Simulation summary

Q: What does r²SCAN+U+rVV10 give for a (210)-oriented CrCuO4 surface (space group Pnma, no. 62)?
A: The surface energy σ is 0.78 J m⁻².

Q: What does DFT-r2SCAN give for a (001)-oriented Ta10BaC9 surface (space group P4/mmm, no. 123)?
A: The surface energy σ is 0.47 J m⁻².

Q: What does DFT-r2SCAN give for the (02-21) surface of Ni13Pd3B (space group R-3m)?
A: The surface energy σ is 2.17 J m⁻².

Q: What does DFT-r2SCAN give for a (001)-oriented PdRaSi surface (space group Pnma, no. 62)?
A: The surface energy σ is 0.53 J m⁻².

Task: estimate the DFT-r2SCAN result for a (310)-oriented Be12Co surface (space group I4/mmm, no. 139) (spin polarization neglected).
Answer: surface energy σ 1.89 J m⁻²

Q: What does r²SCAN+rVV10 give for a (201)-oriented ordered Ba0.5Sr0.5SnSe2 surface (space group P2, no. 3)?
A: The surface energy σ is 0.32 J m⁻².

Q: What does DFT-r2SCAN give for the (113) surface of ScCoGa5 (space group P4/mmm) (no spin)?
A: The surface energy σ is 1.28 J m⁻².

Q: What does r²SCAN+rVV10 give for the (100) surface of Na2LuBiTe4 (space group Imma)?
A: The surface energy σ is 0.50 J m⁻².